First-principles data

Calculations on Al (Fm-3m, cubic) (tensile loading in the [100] direction, uniaxial stress state) with DFT-r2SCAN yield an interatomic distance for the most elongated Al–Al neighbor pair under 12.5% tensile strain of 2.966 angstrom, an interatomic distance for the most elongated Al–Al neighbor pair under 15% tensile strain of 3.000 angstrom and an interatomic distance for the most elongated Al–Al neighbor pair under 17.5% tensile strain of 3.034 angstrom.